Computed values

crystal	functional	remark	result
amorphous SiO2/largely crystalline HfO2 stack with an Mg–Th oxide layer, 50% Mg and 50% Th	r²SCAN	a learned potential made the glass	threshold shift -0.279 V; added thickness 2.324 Å; energy per cation from its crystalline oxide 0.284 eV
Pm-3m HoMg(100) on Fm-3m NdSe(100)	r2SCAN+rVV10	-	work of separation 1.31 J/m²; shortest distance across 2.78 Å; contact potential 0.40 eV
film of cubic LuMg(100) on orthorhombic GeAsSe(001)	r2SCAN+rVV10	this method failed a lab check: work of separation	work of separation 3.80 J/m²
film of α-MoB(001) on tetragonal PbTiO3(100)	r2SCAN+rVV10	-	shortest distance across 2.09 Å; interface dipole 1.04 eV
cubic GaN(100)/hexagonal BaAgP(10-10) heterostructure	r2SCAN+rVV10 with HSE06 band edges	-	valence offset (film less substrate) -2.11 eV; conduction offset (film less substrate) 0.16 eV
film of cubic BaF2(111) on β-Mg2Si(111)	r2SCAN+rVV10	-	work of separation 1.18 J/m²; shortest distance across 1.97 Å; interface dipole -1.77 eV
InAs0.0625P0.9375/InAs0.3125P0.6875 on InP(001)	HSE06+SOC	-	electron barrier from the first layer into the second -0.119 eV; hole barrier from the first layer into the second -0.170 eV; calculated first layer's gap 1.309 eV; calculated second layer's gap 1.020 eV
crystalline Ni3Ta on amorphous HfO2	r²SCAN	a learned potential made the glass	work function of the parted electrode 4.278 eV; unrelaxed work of separation 3.334 J/m²